## O8Pt2SnZn2 [Pnnm]
HSE06 hybrid DFT results
computed least direct gap: 2.98 eV